Relaxed structures from a DFT study of N on As's site next to Se on As's site in GaAs (F-43m)

They can include metastable forms, forms that only their symmetry keeps from distorting, and reference structures, such as a clean host or a free molecule. Many lattices were held, and may come from another functional. Learned potentials proposed many of the starting structures, and made any amorphous part.

A supercell with the defect (106 As, 108 Ga, 1 N and 1 Se atoms, charge +1), relaxed in r2SCAN:
216
Lattice="0 0 -17.0037 17.0042 0 0 0 -17.0043 0" pbc="T T T"
Ga 2.834 -14.178 -16.997
Ga 14.218 -14.218 -17.002
Ga 8.504 -8.505 -16.998
Ga 5.703 -5.703 -16.954
Ga 14.178 -2.834 -16.997
As 1.413 -15.66 -15.666
As 1.406 -4.178 -15.67
As 4.178 -1.406 -15.67
As 15.66 -1.413 -15.666
As 7.081 -15.587 -15.587
As 12.76 -15.594 -15.594
As 4.248 -12.756 -15.587
As 9.919 -12.757 -15.591
As 15.594 -12.76 -15.594
As 1.415 -9.921 -15.588
As 7.082 -9.922 -15.59
As 12.757 -9.919 -15.591
As 4.232 -7.081 -15.592
As 9.921 -7.082 -15.59
As 15.587 -7.081 -15.587
As 7.081 -4.233 -15.592
As 12.756 -4.248 -15.587
As 9.92 -1.415 -15.588
Ga 2.825 -16.993 -14.181
Ga 14.217 -17.002 -14.217
Ga 5.666 -14.169 -14.169
Ga 11.34 -14.175 -14.173
Ga 17.002 -14.217 -14.217
Ga 2.831 -11.343 -14.172
Ga 8.505 -11.339 -14.169
Ga 14.175 -11.341 -14.173
Ga 0.002 -8.497 -14.174
Ga 5.671 -8.503 -14.169
Ga 11.339 -8.505 -14.169
Ga 8.503 -5.671 -14.169
Ga 14.169 -5.666 -14.168
Ga 2.835 -5.609 -14.212
Ga 5.609 -2.835 -14.212
Ga 11.342 -2.831 -14.172
Ga 16.993 -2.826 -14.181
Ga 8.497 -0.002 -14.174
As 4.248 -15.589 -12.759
As 9.918 -15.591 -12.756
As 15.593 -15.593 -12.761
As 1.411 -12.782 -12.782
As 7.084 -12.754 -12.752
As 12.755 -12.755 -12.755
As 4.246 -9.918 -12.756
As 9.919 -9.919 -12.753
As 15.591 -9.918 -12.756
As 1.42 -7.052 -12.787
As 7.083 -7.083 -12.753
As 12.754 -7.084 -12.752
As 4.242 -4.242 -12.756
As 9.918 -4.246 -12.756
As 15.589 -4.248 -12.759
As 1.415 -1.416 -12.763
As 7.052 -1.42 -12.787
As 12.781 -1.411 -12.782
Ga 2.829 -14.174 -11.34
Ga 8.502 -14.174 -11.334
Ga 14.174 -14.174 -11.34
Ga 0.003 -11.348 -11.347
Ga 5.666 -11.337 -11.334
Ga 11.338 -11.338 -11.335
Ga 2.831 -8.488 -11.349
Ga 8.503 -8.504 -11.334
Ga 14.174 -8.502 -11.334
Ga 0.003 -5.661 -11.341
Ga 5.665 -5.665 -11.337
Ga 11.337 -5.666 -11.334
Ga 2.824 -2.824 -11.335
Ga 8.488 -2.83 -11.349
Ga 14.174 -2.829 -11.34
Ga 0.003 -0.003 -11.337
Ga 5.661 -0.003 -11.341
Ga 11.347 -0.003 -11.347
As 1.416 -15.589 -9.918
As 7.079 -15.593 -9.919
As 12.755 -15.591 -9.919
As 4.246 -12.757 -9.918
As 9.918 -12.755 -9.919
As 15.591 -12.755 -9.919
As 1.417 -9.917 -9.919
As 7.083 -9.919 -9.918
As 12.754 -9.918 -9.919
As 4.246 -7.081 -9.92
As 9.919 -7.083 -9.919
As 15.593 -7.08 -9.919
As 1.415 -4.247 -9.919
As 7.081 -4.246 -9.92
As 12.757 -4.246 -9.918
As 4.247 -1.415 -9.919
As 9.917 -1.417 -9.919
As 15.589 -1.416 -9.918
Ga 0.002 -14.173 -8.497
Ga 5.663 -14.177 -8.496
Ga 11.335 -14.173 -8.502
Ga 2.829 -11.349 -8.489
Ga 8.501 -11.338 -8.501
Ga 14.173 -11.336 -8.502
Ga 0.003 -8.489 -8.49
Ga 5.664 -8.503 -8.504
Ga 11.338 -8.501 -8.501
Ga 2.828 -5.665 -8.5
Ga 8.503 -5.664 -8.504
Ga 14.177 -5.663 -8.496
Ga 0.005 -2.827 -8.499
Ga 5.665 -2.828 -8.5
Ga 11.349 -2.829 -8.489
Ga 2.827 -0.005 -8.499
Ga 8.489 -0.003 -8.49
Ga 14.173 -0.002 -8.497
As 4.241 -15.597 -7.073
As 9.917 -15.591 -7.083
As 15.588 -15.588 -7.082
As 1.421 -12.783 -7.055
As 7.082 -12.756 -7.084
As 12.752 -12.753 -7.085
As 4.247 -9.918 -7.081
As 9.919 -9.919 -7.084
As 15.591 -9.917 -7.083
As 1.412 -7.052 -7.054
As 7.086 -7.086 -7.087
As 12.756 -7.082 -7.084
As 4.248 -4.248 -7.086
As 9.918 -4.247 -7.081
As 15.597 -4.241 -7.073
As 1.415 -1.415 -7.074
As 7.052 -1.412 -7.054
As 12.783 -1.421 -7.055
Ga 16.998 -16.998 -5.654
Ga 8.498 -14.175 -5.665
Ga 14.169 -14.169 -5.669
Ga 0.001 -11.341 -5.666
Ga 5.662 -11.344 -5.666
Ga 11.336 -11.336 -5.665
Ga 2.825 -8.5 -5.667
Ga 8.504 -8.504 -5.667
Ga 14.175 -8.498 -5.665
Ga 5.666 -5.667 -5.683
Ga 11.344 -5.663 -5.666
Ga 2.838 -2.838 -5.664
Ga 8.5 -2.825 -5.667
Ga 11.341 -0.001 -5.666
Ga 2.831 -14.222 -5.616
Ga 0 -5.62 -5.616
Ga 14.222 -2.832 -5.616
Ga 5.62 0 -5.616
As 12.755 -15.588 -4.251
As 15.588 -12.755 -4.251
As 7.083 -9.923 -4.251
As 4.262 -7.084 -4.251
As 9.923 -7.083 -4.251
As 7.084 -4.262 -4.251
As 1.413 -15.666 -4.171
As 7.074 -15.594 -4.243
As 4.242 -12.761 -4.245
As 9.918 -12.757 -4.248
As 1.416 -9.919 -4.249
As 12.757 -9.918 -4.248
As 15.593 -7.074 -4.243
As 1.415 -4.152 -4.165
As 12.761 -4.242 -4.245
As 4.152 -1.415 -4.164
As 9.919 -1.416 -4.249
As 15.666 -1.413 -4.17
Ga 2.783 -5.706 -2.889
Ga 5.706 -2.783 -2.89
Ga 14.18 -16.999 -2.839
Ga 5.615 -14.217 -2.835
Ga 11.34 -14.175 -2.832
Ga 16.999 -14.18 -2.839
Ga 8.49 -11.352 -2.83
Ga 2.825 -11.344 -2.831
Ga 14.175 -11.34 -2.832
Ga 0.002 -8.501 -2.835
Ga 5.663 -8.518 -2.832
Ga 11.352 -8.49 -2.83
Ga 8.518 -5.663 -2.832
Ga 14.217 -5.615 -2.835
Ga 11.344 -2.825 -2.831
Ga 8.501 -0.002 -2.835
Ga 0.203 -2.605 -2.605
Ga 2.605 -0.203 -2.605
As 4.165 -15.66 -1.418
As 15.657 -15.658 -1.423
As 9.917 -15.59 -1.417
As 1.415 -12.763 -1.417
As 7.055 -12.785 -1.422
As 12.782 -12.783 -1.413
As 4.248 -9.928 -1.417
As 9.923 -9.923 -1.419
As 15.59 -9.917 -1.416
As 1.414 -7.077 -1.404
As 7.078 -7.078 -1.432
As 12.785 -7.055 -1.422
Se 4.18 -4.18 -1.41
As 9.928 -4.249 -1.417
As 15.659 -4.166 -1.417
N 1.409 -1.409 -1.409
As 7.077 -1.414 -1.404
As 12.763 -1.415 -1.417
Ga 0.194 -0.194 -0.21
Ga 2.533 -2.533 -0.143
Ga 5.651 -16.98 -0.002
Ga 8.498 -14.173 -0.003
Ga 11.352 -11.352 -0.002
Ga 0.004 -11.341 -0.006
Ga 5.666 -11.347 0
Ga 2.829 -8.516 -0.008
Ga 14.173 -8.498 -0.003
Ga 11.347 -5.667 0
Ga 16.98 -5.651 -0.002
Ga 8.516 -2.829 -0.008
Ga 11.34 -0.004 -0.006
